DFT results

NaTb(SO4)2·H2O [P3121], (10-10) surface, ending in O over 3 O and, on the other side, ending in O over O and O | r2SCAN meta-GGA | average surface formation energy 0.39 J m⁻² | position of filled surface states above the valence band edge 0.41 eV | unoccupied surface-state depth (E$_{c}$ − E$_{ss}$) 0.39 eV | azimuthally averaged mean surface stress (tensile > 0) 0.5 N/m